Computed values

[r2SCAN+rVV10//rev-vdW-DF2] reaction Ni(iPr-dad)2* + O* → Ni(CH3CH(CH3)NCHCHNC(CH3)CH3)(iPr-dad)* + OH* on Ni(111), iPr-dad: 1,4-diisopropyl-1,4-diazabutadiene (remark: the same calculation in rev-vdW-DF2 missed its lab check; its magnetic state may differ from rev-vdW-DF2's; a lower minimum lies just before the saddle): barrier height from the separately adsorbed reactants = 0.14 eV
[LAK on r2SCAN geometries] amorphous InGaZnO_x (In/Ga/Zn molar ratio 3/1/2), Zn atom (bonded to 4 O; 3.57 Å from the defect) at an O vacancy holding one H (charge -1; as H on metal; the missing O was bonded to 2 In and 1 Ga; nearest metals Ga at 1.8 Å, In at 2.2 Å, In at 2.4 Å, Ga at 3.4 Å and Zn at 3.5 Å) (remark: such values missed their lab check; a learned potential made the glass; it may ionize in a larger cell; metals trap two of the electrons, and in HSE06 such forms are almost never as stable as charge +1; the sign means little, as η is near 1): C_Q (e²qQ/h) of ⁶⁷Zn = 17.0 MHz
[PBEsol + Landauer transport] Si_Ru at the Σ7 (321)[-111] STGB in CsCl-type RuAl, segregant areal density 1.0 nm^-2 (remark: the same calculation in r2SCAN missed its lab check on pure metals' clean boundaries; may not be converged): RA_doped − RA_clean = 0.070 fΩ m², AR = 1.14 fΩ m², average probability of electron reflection = 61.0 %, area-normalised Landauer conductance, G/A = 0.5337 ×10¹⁵ S/m²
[DFT (r2SCAN)] cubic diamond (C), substitutional boron dopant adjacent to a substitutional boron dopant, lowest-energy configuration for each charge state: lowest of the three principal elastic dipole components, charge -1, Fermi level pinned to the VBM (positive = lattice dilation) = 6.8 eV, middle eigenvalue of the elastic dipole tensor, charge state -1, EF at the valence band maximum (positive for lattice expansion) = 12.8 eV, P1 in the -1 charge state for EF = Ev (elastic dipole principal values ordered P1 ≥ P2 ≥ P3, positive for dilatation of the crystal) = 12.8 eV
[HSE06 on r2SCAN geometries] BAs in F-43m, under uniaxial tension along [111], all other stress components relaxed (remark: the same calculation in r2SCAN missed its lab check): tensile σ_ideal (estimated at r2SCAN ε_peak) = 30.8 GPa
[scalar-relativistic r2SCAN] isolated neutral Mo–Hg atom pair, lowest-energy state found, separate α and β spatial orbitals (remark: spin-contaminated, so the true ground state's may differ): 2M_S at R = 1.6 Å = 4
[DFT-LDA] wz-GaN:Zn,Zr with 25% Zn and 25% Zr as percentages of all cation sites, fully relaxed, single Ga24Zn12Zr12N48 SQS, single domain (remark: the same calculation in r2SCAN+rVV10 missed its lab check): piezoelectric coefficient d33 = 27.8 pm/V, piezoelectric coefficient d31 = -9.8 pm/V, piezoelectric coefficient d15 = -4.3 pm/V, piezoelectric strain coefficient d33,f of a laterally clamped film, along c = 15.46 pm/V
[rev-vdW-DF2//r2SCAN+rVV10] aminated monoclinic HfO2(001), with 3.8 bridging NH2 and 3.8 bridging OH per nm², reaction N-H* + SiMe3(NMe2) → N-SiMe3* + HNMe2 (first ligand exchange), periodic surface cell, 1.06 nm² (remark: not checked against measurements): precursor-state adsorption energy before reaction (negative = bound) = -0.60 eV, reaction energy from separated reactants to separated products = -0.20 eV, energy of the adsorbed products relative to the separated reactants, before desorption = -0.54 eV, desorption energy of the gas-phase product = 0.33 eV